Computed values

crystal & symmetry & method & formation energy from the elements [eV/atom] \\
\hline
La2Ir3PtSb4 (lanthanum iridium platinum antimonide) & P-4m2 & r²SCAN & -0.81 \\
Tl2PdF8 & C2/m & r²SCAN & -1.81 \\
C12H14Cl2O5S & P-1 & r²SCAN+rVV10 & -0.37 \\
HfZr2Al & P4/mmm & r²SCAN & -0.28 \\